Calculated properties

Q: What does OFR2 give for TaCu2Al in P4mm?
A: The density of states within about 0.4 eV of the Fermi energy is 0.379 states/eV per atom.

Task: estimate the N12 result for an Au substitutional on Co (Au_Co) in L21 MnCo2Al (1 out of 16).
Answer: density of states within about 0.4 eV of the Fermi energy 0.531 states/eV per atom, degree of spin polarisation around EF 66.93 %, total spin magnetic moment of the cell 34.02 Bohr magnetons and maximum atom-resolved spin moment 2.719 Bohr magnetons

Task: estimate the BEEF-vdW result for Hf4C2SbAs in P-6m2.
Answer: density of states within about 0.4 eV of the Fermi energy 0.427 states/eV per atom

Q: What does r²SCAN+SOC give for Hf3Zr2Ti2N7 in C2/m?
A: The density of states within about 0.4 eV of the Fermi energy is 0.387 states/eV per atom.

Task: estimate the AM05 result for Cu2ZnGeTeSe3 in Cm.
Answer: density of states within about 0.4 eV of the Fermi energy 0.136 states/eV per atom

Task: estimate the r2SCAN result for LaAgGa2 in Cmcm.
Answer: density of states within about 0.4 eV of the Fermi energy 0.385 states/eV per atom, Hill shear modulus 39.99 GPa, VRH-averaged elastic modulus E 100.9 GPa, ν_VRH 0.262, polycrystalline longitudinal sound velocity 4.070 km s⁻¹ and transverse sound velocity vt of the polycrystalline aggregate 2.311 km s⁻¹

Task: estimate the r2SCAN result for a Sb substitutional on Os (Sb_Os) in cubic perovskite BaOsO3 (1 out of 7).
Answer: density of states within about 0.4 eV of the Fermi energy 0.269 states/eV per atom, degree of spin polarisation around EF -20.62 %, total spin magnetic moment of the cell 12.69 Bohr magnetons and maximum atom-resolved spin moment 1.146 Bohr magnetons

Task: estimate the LDA result for a neutral missing Ca atom (v_Ca) in CaGa3Al in I4mm (25-site supercell).
Answer: density of states within about 0.4 eV of the Fermi energy 0.294 states/eV per atom

Q: What does HSE06+D3(BJ) give for TiHfTaSe6 in P3m1?
A: The density of states within about 0.4 eV of the Fermi energy is 0.240 states/eV per atom.

Q: What does WC give for Mn substituting for Al in B2 CoAl in Pm-3m (12.5% Mn)?
A: The density of states within about 0.4 eV of the Fermi energy is 0.512 states/eV per atom, the degree of spin polarisation around EF is 38.17 %, the total spin magnetic moment of the cell is 4.883 Bohr magnetons and the maximum atom-resolved spin moment is 2.917 Bohr magnetons.

Task: estimate the LDA result for Ti2V2GeSi in P4mm.
Answer: density of states within about 0.4 eV of the Fermi energy 0.602 states/eV per atom

Task: estimate the LDA result for MoVSe4 in P-6m2.
Answer: density of states within about 0.4 eV of the Fermi energy 0.304 states/eV per atom, degree of spin polarisation around EF -19.54 % and maximum atom-resolved spin moment 1.111 Bohr magnetons

Q: What does PBEsol give for a neutral Zr vacancy in ZrNb3C3 in R3m (28-atom cell)?
A: The density of states within about 0.4 eV of the Fermi energy is 0.524 states/eV per atom.

Q: What does mBEEF give for a Fe substitutional on Pt (Fe_Pt) in Zr3Pt2AuAl3 in P31m (1 out of 6)?
A: The density of states within about 0.4 eV of the Fermi energy is 0.452 states/eV per atom.

Task: estimate the HSE12s result for MgMnPd6 in I4mm.
Answer: density of states within about 0.4 eV of the Fermi energy 0.417 states/eV per atom, degree of spin polarisation around EF -46.13 % and maximum atom-resolved spin moment 4.578 Bohr magnetons

Task: estimate the MS-B86bl result for Ti5Nb4 in Fmmm.
Answer: density of states within about 0.4 eV of the Fermi energy 1.633 states/eV per atom

Q: What does N12 give for a vanadium substitutional on Nb (site 1 of 3) in Nb3MoAl2C2 in P3m1 (1 out of 12)?
A: The density of states within about 0.4 eV of the Fermi energy is 0.420 states/eV per atom.

Task: estimate the HSE12 result for a S substitutional on C (S_C) (site 2 of 2) in TiMoC in R3m (1 out of 8).
Answer: density of states within about 0.4 eV of the Fermi energy 0.399 states/eV per atom

Q: What does r2SCAN give for Ge substituting for Al (next to 3 Cu and 3 Pt) in Pt2NiCuAl6 in P3m1 (1 in 24)?
A: The density of states within about 0.4 eV of the Fermi energy is 0.199 states/eV per atom.

Q: What does optB88-vdW give for a neutral Ta vacancy in ScTaRuIr in F-43m (32-atom cell)?
A: The density of states within about 0.4 eV of the Fermi energy is 0.672 states/eV per atom.

Q: What does HSE06 give for Ti2PtPd in Cmmm?
A: The density of states within about 0.4 eV of the Fermi energy is 0.831 states/eV per atom.

Task: estimate the LDA result for W2STe3 in Pm.
Answer: density of states within about 0.4 eV of the Fermi energy 0.275 states/eV per atom

Task: estimate the r²SCAN+SOC result for a Sn substitutional on Se (Sn_Se) (site 1 of 4) in 4Hc-tantalum(IV) selenide (1 out of 24).
Answer: density of states within about 0.4 eV of the Fermi energy 0.553 states/eV per atom

Q: What does r²SCAN+rVV10 give for a Cr substitutional on Cu (Cr_Cu) in MnCo2CuN in P2/m (1 out of 6)?
A: The density of states within about 0.4 eV of the Fermi energy is 0.553 states/eV per atom, the degree of spin polarisation around EF is -36.57 %, the total spin magnetic moment of the cell is 43.19 Bohr magnetons and the maximum atom-resolved spin moment is 3.442 Bohr magnetons.

Q: What does LDA give for neutral Pd on the Pt site (Pd_Pt) in PtPdSi in Pnma (24-site supercell)?
A: The density of states within about 0.4 eV of the Fermi energy is 0.193 states/eV per atom.

Q: What does rVV10 give for CeOsSi3 in I4mm?
A: The density of states within about 0.4 eV of the Fermi energy is 1.616 states/eV per atom.

Task: estimate the r2SCAN result for Ca2ScCuO6 in Fm-3m.
Answer: density of states within about 0.4 eV of the Fermi energy 0.378 states/eV per atom

Task: estimate the r2SCAN result for Sc3Zr3MnSb2 in P-62m.
Answer: density of states within about 0.4 eV of the Fermi energy 0.843 states/eV per atom, degree of spin polarisation around EF 33.78 % and maximum atom-resolved spin moment 3.029 Bohr magnetons

Q: What does r2SCAN give for a neutral missing Ir atom (v_Ir) in Ta2IrAl3 in P6_3/mmc (36-site supercell)?
A: The density of states within about 0.4 eV of the Fermi energy is 0.530 states/eV per atom.

Task: estimate the PBEsol result for a Bi substitutional on Si (Bi_Si) (6-fold site) in Pt2Si3 in P6_3/mmc (doped with 4.17% bismuth).
Answer: density of states within about 0.4 eV of the Fermi energy 0.314 states/eV per atom

Task: estimate the HSE06 result for a Zr substitutional on La (Zr_La) in Ba3Mg4La in P4/mmm (1 out of 4).
Answer: density of states within about 0.4 eV of the Fermi energy 0.795 states/eV per atom

Q: What does r²SCAN+D3(BJ)-ATM+SOC give for an Al substitutional on Ga (Al_Ga) in LaRh2GaGe in I4mm (1 out of 5)?
A: The density of states within about 0.4 eV of the Fermi energy is 0.471 states/eV per atom.